First-principles data

Task: estimate the DFT-PBE result for rock-salt europium sulfide (+0.8% uniaxial strain along [111]).
Answer: mean Fermi velocity 1.446 10⁵ m/s, largest spin moment on one atom 6.566 μB, energy relative to the unstrained cell 0.241 meV/atom and uniaxial stress, positive in tension 0.591 GPa

Q: What does DFT-PBEsol give for Au3Cu (Pm-3m) (+1% uniaxial strain along [001])?
A: The mean Fermi velocity is 8.230 10⁵ m/s, the energy relative to the unstrained cell is 0.222 meV/atom and the uniaxial stress, positive in tension is 0.623 GPa.

Q: What does DFT-r2SCAN give for dhcp gold (remark: doubtful)?
A: The mean Fermi velocity is 13.97 10⁵ m/s.

Q: What does DFT-r2SCAN give for TiTaN2 (P4/mmm) (remark: doubtful)?
A: The mean Fermi velocity is 8.117 10⁵ m/s.